When Ge1 O8 Ti3 (space group C222) is calculated with r2SCAN meta-GGA (remark: no self-trapped carrier was found), the stabilization energy due to electron self-trapping is 0.00 eV and the self-trapping energy of a metal- or metalloid-centered electron polaron is 0.00 eV.

When Sr3WO6 (space group R-3) is calculated with r2SCAN+rVV10, the electron density-of-states effective mass is 3.09 m₀, the hole DOS mass is 13.96 m₀, the minimum CB to CB+1 separation ΔE_min around the CBM is 0.15 eV, the smallest principal value of the conduction-band effective mass tensor is 1.49 m₀, the maximum directional electron effective mass is 1.71 m₀ and the energy separation between the CBM and the opposite-spin conduction band edge is 0.00 eV.

When C1 N1 Ta1 Zr1 (space group P4/mmm) is calculated with r2SCAN meta-GGA, the ΔEf is -1.23 eV/atom.

We ran HSE06 hybrid DFT on Ca16CuSi7O32 (space group P1) and found that its calculated band gap is 1.92 eV.